We ran CHGNet 0.3.0 (machine-learned potential) on In3AlP2As2 [P3m1] (-3% [1-100] uniaxial strain) and found that its lowest optical phonon frequency at Γ (imaginary shown as negative) is 12.35 cm⁻¹.